DFT results

- HfMn4Al (F-43m), neutral Mn vacancy, 24-atom cell: PBEsol (remark: doubtful) total magnetization of the cell 0.084 μB, largest local magnetic moment (spin contribution) 0.020 μB
- wurtz-stannite Ag₂CdSiS₄, Cd-site Tl, sublattice concentration 1/4: r2SCAN total magnetization of the cell 1 μB, largest local magnetic moment (spin contribution) 0.182 μB
- Zn₈S₃Se₃Te₂ (#156), neutral vacancy on the Zn sublattice (site 4 of 8), 48-atom supercell: r2SCAN+D3(BJ) (remark: doubtful) total magnetization of the cell 0.500 μB, largest local magnetic moment (spin contribution) 0.037 μB
- B3 magnesium selenide, Mg-site Hf, sublattice concentration 1/27: r2SCAN (remark: doubtful: the moment doesn't fit the electron count, so bands are partly filled on this k-mesh) total magnetization of the cell 1.813 μB, largest local magnetic moment (spin contribution) 0.948 μB
- In₆P₅As (#25), In-site Ru (site 4 of 4), sublattice concentration 1/12: AM05 (remark: doubtful) total magnetization of the cell 0.310 μB, largest local magnetic moment (spin contribution) 0.161 μB
- FrY2F7 (Cmmm), neutral Fr interstitial, 30-atom cell: mTASK total magnetization of the cell 1 μB, largest local magnetic moment (spin contribution) 0.186 μB
- barium tungsten oxide (#15), W-site Ge, sublattice concentration 1/4: r2SCAN total magnetization of the cell 2 μB, largest local magnetic moment (spin contribution) 0.589 μB
- chalcopyrite silver aluminum diselenide, Ag-site vanadium, with 25% vanadium: BLYP total magnetization of the cell 3.958 μB, largest local magnetic moment (spin contribution) 3.398 μB